the gas-phase reaction SnH2(OH2) → SnH2 + H2O by a collision-limit estimate on PBE0-D3(BJ) (remark: not checked against measurements) -> log10 of an upper bound on the high-pressure rate constant in s⁻¹ at 200 °C 10.4, log10 of an upper bound on the high-pressure rate constant in s⁻¹ at 300 °C 11.4, log10 of an upper bound on the high-pressure rate constant in s⁻¹ at 400 °C 12.0
hydroxylated tetragonal SrTiO3(001), SrO-ended, with 3.3 OH that bridge two Sr and 3.3 lattice OH per nm², etch step *Sr + *OH + HCl(g) → *Sr-Cl + H2O(g) (HCl turning OH into H2O, with its Cl going to Sr), lateral cell area of 1.21 nm² by RPBE//r2SCAN+rVV10 (remark: not checked against measurements; the surface is metastable, as it has a lower form) -> reaction energy at infinite separation of both reactants and products -0.66 eV, reaction energy from the separated reactants to the separated products, at the best site found -1.05 eV, ΔE from separated reactants to adsorbed products, prior to desorption -1.33 eV
H_i in a-In-Ga-Zn-O (In:Ga:Zn = 2:1:1) by HSE06 (remark: a learned potential made the glass; not checked against measurements; the RPA puts such levels lower in energy) -> s.d. across samples of the charge transition level (CTL) for +1/-1 (each charge at its own lowest-energy site, hydride-only data for charge -1) 0.11 eV
reduced-density amorphous InGaZnO<sub>4</sub> (ρ = 4.75 g cm⁻³), O atom (bonded to 3 In and 1 Zn; 3.89 Å from the defect) at an O vacancy holding one H (charge -1; as H on metal; the missing O was bonded to 1 In, 1 Ga and 2 Zn; nearest metals Zn at 1.7 Å, Ga at 2.0 Å, Zn at 2.3 Å, In at 2.5 Å and Zn at 3.2 Å) by r2SCAN (remark: such values missed their lab check; a learned potential made the glass; it may ionize in a larger cell; metals trap two of the electrons, and in HSE06 such forms are almost never as stable as charge +1) -> ¹⁷O quadrupole coupling constant (C_Q) 3.94 MHz, η<sub>Q</sub> 0.86
hydroxylated m-HfO<sub>2</sub>(-111) slab with 2.3 singly coordinated and 2.3 bridge-bonded OH groups per nm² of surface, P atom (bonded to 3 O and C) of intact adsorbed BuPO3H2, surface coverage 0.76 nm⁻² by r2SCAN+rVV10 (remark: at best metastable, as a reacted form is lower) -> length of the shortest phosphorus–oxygen bond 1.51 Å, largest bonded P–O distance 1.56 Å, P-C bond distance 1.79 Å, vertical offset Δz from the highest non-H atom of the pre-adsorption surface 1.6 Å
pair of neutral Ca and Rb atoms in vacuum, lowest state found, E<sub>int</sub>/V<sub>nn</sub>, with V<sub>nn</sub> the nuclear repulsion energy by scalar-relativistic r2SCAN (remark: not checked against measurements) -> screening function at an interatomic distance of 1.2 Å 0.00782, screening function at an interatomic distance of 1.3 Å 0.00600, screening function at an interatomic distance of 1.4 Å 0.00465, screening function at an interatomic distance of 1.5 Å 0.00362, screening function at an interatomic distance of 1.6 Å 0.00282, screening function at an interatomic distance of 1.8 Å 0.00173
the gas-phase reaction Hf(CH3CH(CH3)O)4 + SiH3OH → Hf(CH3CH(CH3)O)3(OSiH3) + CH3CH(CH3)OH, second reactant: a molecular model of a lone silanol, in its smallest model; surface modeled: silica by ωB97M-V//ωB97X-D3(BJ) (remark: not checked against measurements; the saddle lies below the separated products) -> activation enthalpy at 298 K relative to the separated reactants on the singlet surface -44.1 kJ mol⁻¹
amorphous Al2O3 with 7.2 OH per nm², Mo(CO)6 adsorbed on a full inhibitor layer of 1,3-dimethylimidazol-2-ylidene (bound by IMe → IMe*; 0.9 per nm²), 1.11 nm² cell by transition-state theory on ωB97M-V//r2SCAN+rVV10 (remark: not checked against measurements; one patch of a glass that a learned potential made; the slab has a lower form; with estimated vibrations) -> k<sub>B</sub> T² d ln k<sub>des</sub>/dT for molecular desorption at 250 °C 0.78 eV, log10 of the molecular desorption rate constant in s⁻¹ at 150 °C 7.1, log10 of the molecular desorption rate constant in s⁻¹ at 250 °C 8.9, log10 of the molecular desorption rate constant in s⁻¹ at 350 °C 10.1
boron adatom on the (211) surface of rhodium by RPBE//rev-vdW-DF2 (remark: the same calculation in rev-vdW-DF2 missed its lab check) -> formation energy relative to BH<sub>3</sub>(g) and H<sub>2</sub>(g) -1.82 eV
Si(111), with one H on each top Si atom, etch step (*Si)SiHCl2 + HCl(g) → *SiH + SiHCl3(g) (HCl breaking the last Si-Si back bond), 1.15 nm² cell by r2SCAN+rVV10 -> bond length d_Si–H in the product for the bond formed in the reaction 1.50 Å
the gas-phase ion-pair formation e⁻ + InFI2 → InFI⁺ + I⁻ + e⁻ by B2GP-PLYP-D3(BJ)//ωB97X-D3(BJ) (remark: not checked against measurements) -> thermodynamic threshold energy at 0 K 7.69 eV
WOCl<sub>2</sub> adsorbate on W(110) by r2SCAN+rVV10//rev-vdW-DF2 (remark: the same calculation in rev-vdW-DF2 missed its lab check; may be bound too weakly, as this method favours another spin; some starts fell apart, so it may be short-lived) -> ΔE<sub>ads</sub> (negative for stable adsorption) -5.51 eV, reaction energy to form it from solid tungsten and gaseous HCl, H<sub>2</sub>O and H<sub>2</sub> -3.97 eV
gaseous Nb(NtBu)Br, name: bromo(tert-butylimido)niobium by PBE0-D3(BJ)//ωB97X-D3(BJ) (remark: not checked against measurements) -> vertical ionization energy 6.93 eV, adiabatic IE 6.75 eV, EA_vert 1.11 eV, EA (adiabatic) 1.50 eV, vertical detachment energy of the anion 1.84 eV
magnesium- and tungsten-codoped wurtzite GaN, with 25% and 8.33% of cation sites occupied, respectively, unstressed, disorder represented by a single Ga<sub>32</sub>Mg<sub>12</sub>W<sub>4</sub>N<sub>48</sub> quasirandom cell by HSE06 (remark: this method missed its lab check) -> calculated band gap E<sub>g</sub> (counting any defect levels) 1.75 eV
clean (001) surface of C54-TiSi<sub>2</sub>, HfCl4 adsorbed on a full inhibitor layer of ethanol (bound by EtOH → C2H5O* + H*; 5.1 per nm²), less one molecule per cell,, 1.57 nm² surface unit cell, gas-phase pressure of 10 Pa by transition-state theory on r2SCAN+rVV10 (remark: not checked against measurements; the slab has a lower form; with estimated vibrations) -> log10 θ<sub>mol</sub>,eq (fractional, non-reactive) at 250 °C -8.0
cyclo[CH<sub>2</sub>CH<sub>2</sub>CH<sub>2</sub>CH<sub>2</sub>CH<sub>2</sub>CH<sub>2</sub>CHCH] adsorbate on the Si-terminated PtSi(011) facet (axes b < a < c) by RPBE//rev-vdW-DF2 (remark: the same calculation in rev-vdW-DF2 missed its lab check) -> ΔE<sub>ads</sub> (negative for stable adsorption) -0.93 eV, formation energy relative to CH<sub>4</sub>(g) and H<sub>2</sub>(g) 7.14 eV
gas-phase negative ion formation via e⁻ + BiOCl → BiO⁻ + Cl by B2GP-PLYP-D3(BJ)//ωB97X-D3(BJ) (remark: not checked against measurements) -> thermodynamic threshold energy at 0 K 1.68 eV
aqueous equilibrium [Ge(OH)5]⁻ + C6H8O7 ⇌ [Ge(C6H5O7)(OH)2(H2O)]⁻ + 2 H2O, ligand, in any protonation state: citrate by LC-ωPBE-D3(BJ)/SMD//B3LYP-D4 with no outer waters (remark: not checked against measurements, and ωB97M-V/SMD's mean absolute error on binding constants is 8.1 log units) -> log K value for the reaction at 25 °C 13.7
wurtzite GaN (P6<sub>3</sub>mc), Cr<sub>Ga</sub>, charge +1, spin 1, about C3v symmetry, nucleus: Ga with 4 N at 1.93 to 2.00 Å, 3.18 Å from the atom with the most spin, mean of 3 alike by HSE06 (remark: the isotropic part lacks core polarization) -> principal value of A(⁶⁹Ga) closest to zero 24.6 MHz, intermediate-magnitude principal value of the ⁶⁹Ga hyperfine tensor 24.7 MHz, principal value of A(⁶⁹Ga) with the greatest magnitude 30.1 MHz
hydroxylated α-cristobalite SiO<sub>2</sub>(101) (single silanols, 4.9 OH/nm²), band of the Si-O stretch of OH bonded to Si (mixed with the bend of OH bonded to Si; one mode per cell) at the reacting site after the step Hf-O-H* + SiH3(NiPr2) → Hf-O-SiH3* + HNiPr2 (earlier: HfCl4 binds at O-H and loses Cl as HCl, then H2O replaces the grafted group's Cl with OH, releasing HCl (three times)), lateral cell size 1.6 nm² by PBEsol (remark: not checked against measurements; the product may have lower forms; rough, from few k-points) -> IR band intensity per simulation cell (sum over both field directions parallel to the surface) 13 km/mol
aluminum-doped TiO<sub>2</sub> anatase (2 Al in place of titanium and 1 vacant oxygen site in 24 formula units), lowest-energy configuration found, relaxed to zero stress, space group P2/m, parent anatase axes with a ≤ b by PBEsol on r2SCAN+rVV10 geometries (remark: not checked against measurements) -> site-averaged aa component of the O Born effective charge tensor -3.14 e, average Z*<sub>bb</sub>(O) -3.00 e, mean Z*<sub>cc</sub>(O) -2.75 e
polar orthorhombic (Pca21) HfO2 with Cd on 6.25% of the cation sites and compensating vacancies on 3.12% of the O sites, stress-free, one quasi-random Hf30Cd2O62 cell, uniform polarization reversal with oxygen crossing the cation planes, through Pbcm by r2SCAN+rVV10 -> transition-state cell volume normalised by the number of cation sites 32.76 Å3, calculated band gap E<sub>g</sub> (at the transition state) 3.36 eV
pair of neutral Cu and Ta atoms in vacuum, lowest-lying state found, classical elastic scattering, repulsive part of the interaction, vs. relative kinetic energy by scalar-relativistic ωB97M-V (remark: not checked against measurements) -> σ<sub>MT</sub>(E = 100 eV) 4.13 Å², σ<sub>MT</sub>(E = 300 eV) 2.69 Å², σ<sub>MT</sub>(E = 1000 eV) 1.57 Å², σ<sub>MT</sub>(E = 3000 eV) 0.888 Å²
a-InZnO (In:Zn = 1:3), O atom (bonded to 1 In and 3 Zn; 2.72 Å from the defect) at an O vacancy holding one H (charge +1; as H on metal; the missing O was bonded to 2 In and 2 Zn; nearest metals In at 2.1 Å, Zn at 2.2 Å, In at 2.5 Å, Zn at 2.7 Å and Zn at 2.7 Å) by LAK on r2SCAN geometries (remark: such values missed their lab check; a learned potential made the glass) -> ¹⁷O quadrupole coupling constant (C_Q) 2.89 MHz